DFT results

According to Boltzmann equation in PBEsol, orthorhombic HfO₄Sn [Cmmm] (temperature: 300, grain: 20) has a mean κ_L at 300 K (BTE, PBEsol) of 28.77 W/mK, a phonon thermal conductivity κ_ph in the direction where it is lowest, from the Boltzmann equation with the PBEsol functional at 300 K of 22.30 W/mK, a ratio of κ_ph in the most conductive direction to that in the least conductive (300 K, Boltzmann equation, PBEsol) of 1.83, a mean frequency-normalised phonon broadening at 300 K from Boltzmann transport with the PBEsol functional of 1.16 %, a κ_C/(κ_P + κ_C) at T = 300 K (PBEsol phonon BTE) of 0.99 % and a κ_l,avg (300 K, grain size 20 nm, BTE/PBEsol) of 8.86 W/mK.